We ran B2GP-PLYP-D3(BJ)//ωB97X-D3(BJ) on the gas-phase dissociative electron attachment e⁻ + MoCl3I → MoCl2I + Cl⁻ (remark: not checked against measurements) and found that its thermochemical threshold energy at 0 K is 0.07 eV. When the gas-phase ion-pair process e⁻ + Sn(O$_{2}$CH)$_{2}$ → Sn(O$_{2}$CH)⁺ + O$_{2}$CH⁻ + e⁻ is calculated with ωB97M-V//ωB97X-D3(BJ) (remark: not checked against measurements), the thermochemical threshold energy at 0 K is 7.68 eV. We ran ωB97M-V//ωB97X-D3(BJ) on the gas-phase dissociative electron attachment e⁻ + InMe(OMe) → In(OMe)⁻ + CH3 (remark: not checked against measurements) and found that its thermochemical threshold energy at 0 K is 0.55 eV. We ran PBE0-D3(BJ)//ωB97X-D3(BJ) on the gas-phase dissociative electron attachment e⁻ + Se(vinyl)Cl → SeCl + C2H3⁻ (remark: not checked against measurements) and found that its thermochemical threshold energy at 0 K is 2.50 eV. We ran B2GP-PLYP-D3(BJ)//ωB97X-D3(BJ) on the gas-phase dissociative electron attachment e⁻ + c-C4F8O → C4F7O⁻ (SMILES F[C]1OC(F)(F)C(F)(F)C1(F)F) + F (parent molecule: octafluorotetrahydrofuran) (remark: not checked against measurements) and found that its thermochemical threshold energy at 0 K is 2.85 eV. We ran ωB97M-V//ωB97X-D3(BJ) on the gas-phase dissociative electron attachment e⁻ + Sn(tBu)(NMe2)2 → Sn(tBu)(NMe2)⁻ + NMe2 (remark: not checked against measurements) and found that its thermochemical threshold energy at 0 K is 0.55 eV. We ran B2GP-PLYP-D3(BJ)//ωB97X-D3(BJ) on the gas-phase electron-impact dissociative ionization e + Ir(OAc)$_{3}$ → Ir(OAc)$_{2}$⁺ + OAc + 2e (remark: not checked against measurements) and found that its thermochemical threshold energy at 0 K is 11.36 eV. We ran ωB97M-V//ωB97X-D3(BJ) on the gas-phase dissociative ionization e⁻ + YMeCl2 → YMeCl⁺ + Cl + 2 e⁻ (remark: not checked against measurements) and found that its thermochemical threshold energy at 0 K is 11.52 eV. We ran B2GP-PLYP-D3(BJ)//ωB97X-D3(BJ) on the gas-phase dissociative ionization e⁻ + Ir(NMe2)3 → Ir(NMe2)2⁺ + NMe2 + 2 e⁻ (remark: not checked against measurements; a ground state's spin is unsure) and found that its thermochemical threshold energy at 0 K is 10.30 eV. When the formation of the MoFCl$_{2}$⁺/F⁻ ion pair in electron collisions with free MoF$_{2}$Cl$_{2}$ molecules is calculated with CCSD(T)//ωB97X-D3(BJ) (remark: not checked against measurements), the thermochemical threshold energy at 0 K is 10.31 eV. We ran B2GP-PLYP-D3(BJ)//ωB97X-D3(BJ) on the CH$_{2}$⁺ + HCO + 2e⁻ fragmentation channel of gas-phase CH$_{2}$CHO under electron impact (parent molecule: vinoxy radical) (remark: not checked against measurements) and found that its thermochemical threshold energy at 0 K is 14.38 eV. When the gas-phase dissociative ionization e⁻ + B(vinyl)Cl2 → B(vinyl)Cl⁺ + Cl + 2 e⁻ is calculated with ωB97M-V//ωB97X-D3(BJ) (remark: not checked against measurements), the thermochemical threshold energy at 0 K is 11.81 eV. When the gas-phase dissociative electron attachment e⁻ + AlMe3(py) → AlMe3⁻ + pyridine (py: pyridine) is calculated with B2GP-PLYP-D3(BJ)//ωB97X-D3(BJ) (remark: not checked against measurements), the thermochemical threshold energy at 0 K is 1.24 eV. We ran PBE0-D3(BJ)//ωB97X-D3(BJ) on the gas-phase dissociative electron attachment e⁻ + BH2F → BH2 + F⁻ (remark: not checked against measurements) and found that its thermochemical threshold energy at 0 K is 3.89 eV. When the gas-phase DEA reaction e⁻ + WF → W⁻ + F is calculated with CCSD(T)//ωB97X-D3(BJ) (remark: not checked against measurements), the thermochemical threshold energy at 0 K is 4.24 eV. We ran ωB97M-V//ωB97X-D3(BJ) on the gas-phase ion-pair formation e⁻ + CF2=CH → C2HF⁺ + F⁻ + e⁻ (parent molecule: 2,2-difluorovinyl radical) (remark: not checked against measurements) and found that its thermochemical threshold energy at 0 K is 10.37 eV. We ran r2SCAN-D4//ωB97X-D3(BJ) on the gas-phase dissociative ionization e⁻ + SiCl2(thf) → SiCl(thf) + Cl⁺ + 2 e⁻ (thf: tetrahydrofuran) (remark: not checked against measurements) and found that its thermochemical threshold energy at 0 K is 17.42 eV. When the gas-phase dissociative electron attachment e⁻ + tmeda → (CH3)2NCH2CH2N(CH2)CH3⁻ + H (parent molecule: tetramethylethylenediamine) is calculated with PBE0-D3(BJ)//ωB97X-D3(BJ) (remark: not checked against measurements), the thermochemical threshold energy at 0 K is 3.98 eV. We ran PBE0-D3(BJ)//ωB97X-D3(BJ) on the gas-phase dissociative electron attachment e⁻ + NiCpF → NiCp⁻ + F (remark: not checked against measurements; a ground state's spin is unsure) and found that its thermochemical threshold energy at 0 K is 4.41 eV. We ran ωB97M-V//ωB97X-D3(BJ) on dissociative electron ionisation of an isolated WOBr$_{2}$ molecule into WOBr⁺, atomic bromine and 2 outgoing electrons (remark: not checked against measurements; a ground state's spin is unsure) and found that its thermochemical threshold energy at 0 K is 12.41 eV. We ran PBE0-D3(BJ)//ωB97X-D3(BJ) on the gas-phase dissociative electron attachment e⁻ + AgCl(CNMe) → Ag(CNMe) + Cl⁻ (CNMe: methyl isocyanide) (remark: not checked against measurements) and found that its thermochemical threshold energy at 0 K is 0.98 eV. When the gas-phase dissociative ionization e⁻ + InMe3(OMe2) → InMe3⁺ + Me2O + 2 e⁻ is calculated with PBE0-D3(BJ)//ωB97X-D3(BJ) (remark: not checked against measurements), the thermochemical threshold energy at 0 K is 8.37 eV. When the gas-phase ion-pair formation e⁻ + Hf(OEt) → Hf⁺ + OEt⁻ + e⁻ is calculated with PBE0-D3(BJ)//ωB97X-D3(BJ) (remark: not checked against measurements; an atom's spin-orbit lowering may be too small), the thermochemical threshold energy at 0 K is 10.18 eV. We ran PBE0-D3(BJ)//ωB97X-D3(BJ) on the gas-phase dissociative electron attachment e⁻ + AlH2Et → AlHEt + H⁻ (remark: not checked against measurements) and found that its thermochemical threshold energy at 0 K is 2.79 eV. We ran r2SCAN-D4//ωB97X-D3(BJ) on the dissociative attachment process e + SeO$_{2}$F$_{2}$ → F⁻ + SeO$_{2}$F in the gas phase (remark: not checked against measurements) and found that its thermochemical threshold energy at 0 K is -0.04 eV. We ran B2GP-PLYP-D3(BJ)//ωB97X-D3(BJ) on the gas-phase dissociative ionization e⁻ + SiH2(nBu) → SiH(nBu) + H⁺ + 2 e⁻ (remark: not checked against measurements) and found that its thermochemical threshold energy at 0 K is 16.46 eV. When the gas-phase dissociative ionization e⁻ + HfCp(OH)3 → Hf(OH)3 + Cp⁺ + 2 e⁻ is calculated with r2SCAN-D4//ωB97X-D3(BJ) (remark: not checked against measurements), the thermochemical threshold energy at 0 K is 12.15 eV. We ran r2SCAN-D4//ωB97X-D3(BJ) on the GaF$_{3}$⁻ + C$_{2}$H$_{4}$ channel of dissociative attachment to GaF$_{3}$(C$_{2}$H$_{4}$) in the gas phase (remark: not checked against measurements) and found that its thermochemical threshold energy at 0 K is -1.17 eV. We ran B2GP-PLYP-D3(BJ)//ωB97X-D3(BJ) on the CF$_{3}$CH$_{2}$ + I⁺ + 2e⁻ channel in the electron ionization of gas-phase CF$_{3}$CH$_{2}$I (parent molecule: 1,1,1-trifluoro-2-iodoethane) (remark: this method's mean absolute error is over its lab check's limit) and found that its thermochemical threshold energy at 0 K is 12.51 eV. We ran CCSD(T)//ωB97X-D3(BJ) on dissociative electron ionisation of an isolated AlH$_{2}$(OSiH$_{3}$) molecule into AlH(OSiH$_{3}$)⁺, atomic hydrogen and 2 outgoing electrons (remark: not checked against measurements) and found that its thermochemical threshold energy at 0 K is 10.57 eV. We ran PBE0-D3(BJ)//ωB97X-D3(BJ) on the gas-phase dissociative ionization e⁻ + HfH3Cl → HfH3 + Cl⁺ + 2 e⁻ (remark: not checked against measurements) and found that its thermochemical threshold energy at 0 K is 18.51 eV. We ran PBE0-D3(BJ)//ωB97X-D3(BJ) on the gas-phase ion-pair formation e⁻ + Pd(allyl)(OH) → Pd(OH)⁻ + allyl⁺ + e⁻ (remark: not checked against measurements) and found that its thermochemical threshold energy at 0 K is 9.63 eV.